Calculated properties

| formula | symmetry | case | method | remark | result |
|---|---|---|---|---|---|
| tetragonal Al3P2As | I-4m2, tetragonal | +1.5% biaxial strain in the (001) plane | GGA-PBEsol | - | strain energy per atom 3.401 meV per atom; average in-plane stress (tensile positive) 1.706 GPa |
| rhombohedral Au2InSn | R3m, rhombohedral | - | TM | - | mean atomic volume 22.4 A^3/atom |
| trigonal sodium potassium fluorosilicate | P312, trigonal | - | DD-PBE0 | - | theoretical E_gap 14.09 eV |
| cubic CsK3AuCl3 | Pm-3m, cubic | -1.5% biaxial strain in the (111) plane | GGA-PBEsol | - | lowest optical phonon frequency at Γ (imaginary shown as negative) 22.57 cm^-1; average electronic part of the relative permittivity 2.761; n∞ (orientational average) 1.662; ne − no 0.003 |
| orthorhombic Al2TaNbSe8 | Immm, orthorhombic | - | r2SCAN-L | - | mean atomic volume 23.3 A^3/atom |
| hexagonal Hf2GeN | P63/mmc, hexagonal | - | HSE06 | - | mean atomic volume 15.2 A^3/atom |
| orthorhombic ordered Ge0.5Si0.5O2 | Cmmm, orthorhombic | +1.6% biaxial strain in the (010) plane, other dimensions held | LDA (VWN) | - | theoretical minimum direct band gap 2.692 eV |
| cubic HfTaF6 | Fm-3m, cubic | - | r²SCAN | doubtful: a missing or small moment may come from starting with too little spin, or none | lowest optical phonon frequency at Γ (imaginary shown as negative) 79.33 cm^-1 |
| trigonal LaAu2InO4 | P-3m1, trigonal | - | RPA@r2SCAN | - | ΔEf -1.60 eV atom⁻¹ |
| Hf4ZnP | I422 | - | SevenNet-0 (machine-learned potential) | - | mean atomic volume 18.7 A^3/atom |
| monoclinic Y10PN | P2/m, monoclinic | - | HSE06 | - | DOS near EF (about ±0.4 eV) 0.968 states/eV per atom |
| monoclinic AgPbBr3 | Pm, monoclinic | +2.4% biaxial strain in the (001) plane, other dimensions held | r²SCAN | - | lowest optical phonon frequency at Γ (imaginary shown as negative) 14.57 cm^-1; average electronic part of the relative permittivity 3.913; n∞ (orientational average) 1.978 |
| rhombohedral Ca2Zn5O7 | R3m, rhombohedral | - | PET-MAD-S 1.6 (machine-learned potential) | - | lowest optical phonon frequency at Γ (imaginary shown as negative) -32.08 cm^-1 |
| PdCd | Pmma | - | PET-OMAD-S (machine-learned potential) | - | ΔEf -0.41 eV atom⁻¹ |
| Cu2NiSiO4 | P2/m | - | PBEsol+DMFT | - | largest screened d-shell local moment in the paramagnetic phase 1.868 Bohr magnetons; largest instantaneous d-electron local moment 1.905 Bohr magnetons |
| monoclinic silver tantalate | C2/m, monoclinic | -1.6% biaxial strain in the (010) plane | HSE06 | - | theoretical minimum direct band gap 3.360 eV |